{"formula": "Ga2IrSc", "sg": "Cmcm", "case": "at 3 GPa", "xc": "r2SCAN+SOC", "cell volume per atom [A^3/atom]": 16.3}
{"formula": "Al5Co2Ru3", "sg": "P4/mmm", "xc": "HSE", "cell volume per atom [A^3/atom]": 12.4}
{"formula": "BiTeF", "sg": "P63mc", "case": "+2% biaxial strain in the (0001) plane", "xc": "PET-MAD-S 1.6 (machine-learned potential)", "cell volume per atom [A^3/atom]": 28.5}
{"formula": "Sr2Lu2AgAuS6", "sg": "Amm2", "xc": "HSE", "cell volume per atom [A^3/atom]": 22.5}
{"formula": "VTiSi", "sg": "I4/mmm", "xc": "r²SCAN", "cell volume per atom [A^3/atom]": 14.3}
{"formula": "Li2MgHgF6", "sg": "R3", "xc": "SCAN+rVV10", "cell volume per atom [A^3/atom]": 10.7}
{"formula": "CdZnAg2Au4", "sg": "I4/mmm", "case": "+1% uniaxial strain along [110]", "xc": "HSE03", "cell volume per atom [A^3/atom]": 17.6}
{"formula": "BiYNa2Te3Se", "sg": "Pm", "case": "-2% biaxial strain in the (010) plane", "xc": "PET-MAD-S 1.6 (machine-learned potential)", "cell volume per atom [A^3/atom]": 30.0}
{"formula": "ZrTaSi", "sg": "Fmmm", "xc": "PET-OMAD-S (machine-learned potential)", "cell volume per atom [A^3/atom]": 17.1}
{"formula": "PdIrSr2N2", "sg": "Pmmm", "xc": "r2SCAN+rVV10", "cell volume per atom [A^3/atom]": 18.5}
{"formula": "Au4K2Rb2Se3S", "sg": "Imm2", "xc": "r²SCAN", "cell volume per atom [A^3/atom]": 31.0}
{"formula": "Ti3AsN", "sg": "P63/mmc", "xc": "r²SCAN", "cell volume per atom [A^3/atom]": 13.7}